Calculated properties

AuNaC2 (C2/m, monoclinic) was studied in PBEsol (remark: doubtful), where its static ε_r equals 8.3.